cubic gallium nitride in F-43m, antiphase domain boundary on (110), rigidly shifted along the boundary plane from the ideal structure, periodicity 30 Å / r²SCAN (remark: not checked against measurements) / calculated narrowing of the energy gap Eg 0.761 eV / valence-band offset relative to the perfect crystal (positive when the edge is higher) 0.735 eV / CBM shift relative to the perfect crystal -0.026 eV
ZnS in F-43m, coherent twin boundary on (111), a rotation twin, under 3% tensile strain along the plane's normal, counting the work against that constant stress, repeated every 36 Å / HSE06 on r²SCAN geometries (remark: not checked against measurements; a shift away from the gap comes only from the repetition) / calculated narrowing of the energy gap Eg -0.003 eV / valence-band offset relative to the perfect crystal (positive when the edge is higher) 0.002 eV / CBM shift relative to the perfect crystal 0.005 eV
hexagonal cadmium sulfide in P6_3mc, IDB* configuration of the (10-10) inversion domain boundary, after a lateral shift from the ideal structure, 2% in-plane biaxial compressive strain, fault spacing 30 Å / HSE06 on r²SCAN geometries (remark: not checked against measurements; a shift away from the gap comes only from the repetition) / calculated narrowing of the energy gap Eg -0.004 eV / valence-band offset relative to the perfect crystal (positive when the edge is higher) 0.008 eV / CBM shift relative to the perfect crystal 0.011 eV
hexagonal silicon carbide in P6_3mc, (4,3) stacking fault on (0001), 6H polytype, Zhdanov symbol read towards the Si-terminated face, fault-fault separation of 48 Å / HSE06 on r²SCAN geometries / calculated narrowing of the energy gap Eg 0.179 eV / valence-band offset relative to the perfect crystal (positive when the edge is higher) 0.001 eV / CBM shift relative to the perfect crystal -0.178 eV / calculated energy gap Eg of the pristine crystal (no fault) 2.913 eV
hexagonal indium arsenide in P6_3mc, I3 (T2) fault on the (0001) plane, spacing between periodic images d = 57 Å / r²SCAN (remark: not checked against measurements; a shift away from the gap comes only from the repetition) / calculated narrowing of the energy gap Eg 0.007 eV / valence-band offset relative to the perfect crystal (positive when the edge is higher) -0.004 eV / CBM shift relative to the perfect crystal -0.011 eV
cubic cadmium telluride in F-43m, (111) intrinsic stacking fault, normal strain of +3% across the plane (positive = tensile), σ⊥ held at the resulting value and its work included, one per 43 Å in a periodic cell / HSE06 on r²SCAN geometries (remark: not checked against measurements; a shift away from the gap comes only from the repetition) / calculated narrowing of the energy gap Eg -0.003 eV / valence-band offset relative to the perfect crystal (positive when the edge is higher) 0.003 eV / CBM shift relative to the perfect crystal 0.006 eV
InP in F-43m, intrinsic stacking fault on (111), repeated every 48 Å / HSE06 on r²SCAN geometries (remark: a shift away from the gap comes only from the repetition) / calculated narrowing of the energy gap Eg -0.004 eV / valence-band offset relative to the perfect crystal (positive when the edge is higher) 0.008 eV / CBM shift relative to the perfect crystal 0.013 eV
AlSb in F-43m, coherent twin boundary on (111), a rotation twin, under 3% tensile strain along the plane's normal, counting the work against that constant stress, repeated every 36 Å / HSE06 on r²SCAN geometries (remark: not checked against measurements; a shift away from the gap comes only from the repetition) / calculated narrowing of the energy gap Eg 0.007 eV / valence-band offset relative to the perfect crystal (positive when the edge is higher) 0.012 eV / CBM shift relative to the perfect crystal 0.005 eV
cubic zinc telluride in F-43m, (111) CTB, rotational twin, 3% out-of-plane tensile strain, constant-stress energetics (work against the stress included), periodic array with 36 Å spacing / HSE06 on r²SCAN geometries (remark: not checked against measurements; a shift away from the gap comes only from the repetition) / calculated narrowing of the energy gap Eg 0.001 eV / valence-band offset relative to the perfect crystal (positive when the edge is higher) 0.005 eV / CBM shift relative to the perfect crystal 0.004 eV
cubic aluminum arsenide in F-43m, (111) intrinsic stacking fault, normal strain of +3% across the plane (positive = tensile), σ⊥ held at the resulting value and its work included, one per 47 Å in a periodic cell / r²SCAN (remark: not checked against measurements; a shift away from the gap comes only from the repetition) / calculated narrowing of the energy gap Eg -0.012 eV / valence-band offset relative to the perfect crystal (positive when the edge is higher) 0.020 eV / CBM shift relative to the perfect crystal 0.032 eV
cubic cadmium selenide in F-43m, (111) intrinsic stacking fault, spacing between periodic images d = 50 Å / HSE06 on r²SCAN geometries (remark: a shift away from the gap comes only from the repetition) / calculated narrowing of the energy gap Eg -0.005 eV / valence-band offset relative to the perfect crystal (positive when the edge is higher) 0.002 eV / CBM shift relative to the perfect crystal 0.008 eV
hexagonal gallium phosphide in P6_3mc, intrinsic I1 fault on the (0001) plane, spacing between periodic images d = 48 Å / HSE06 on r²SCAN geometries (remark: a shift away from the gap comes only from the repetition) / calculated narrowing of the energy gap Eg -0.015 eV / valence-band offset relative to the perfect crystal (positive when the edge is higher) -0.005 eV / CBM shift relative to the perfect crystal 0.010 eV
cubic magnesium oxide in Fm-3m, (111) coherent twin boundary with a cation twin plane, spacing between periodic images d = 30 Å / HSE06 on r²SCAN geometries (remark: not checked against measurements) / calculated narrowing of the energy gap Eg 0.513 eV / valence-band offset relative to the perfect crystal (positive when the edge is higher) 0.012 eV / CBM shift relative to the perfect crystal -0.501 eV / calculated energy gap Eg of the pristine crystal (no fault) 6.539 eV
hexagonal silicon in P6_3/mmc, (0001) extrinsic stacking fault, spacing between periodic images d = 54 Å / r²SCAN (remark: not checked against measurements; a shift away from the gap comes only from the repetition) / calculated narrowing of the energy gap Eg -0.023 eV / valence-band offset relative to the perfect crystal (positive when the edge is higher) -0.021 eV / CBM shift relative to the perfect crystal 0.002 eV
InN in P63mc, prismatic stacking fault on (11-20), with a shift of 1/2[1-101], repeated every 30 Å / r²SCAN (remark: not checked against measurements; a shift away from the gap comes only from the repetition) / calculated narrowing of the energy gap Eg 0.022 eV / valence-band offset relative to the perfect crystal (positive when the edge is higher) 0.041 eV / CBM shift relative to the perfect crystal 0.019 eV
GaAs in P63mc, extrinsic stacking fault on (0001), repeated every 56 Å / HSE06 on r²SCAN geometries (remark: a shift away from the gap comes only from the repetition; may be wrong, to judge by measurements) / calculated narrowing of the energy gap Eg 0.004 eV / valence-band offset relative to the perfect crystal (positive when the edge is higher) -0.011 eV / CBM shift relative to the perfect crystal -0.015 eV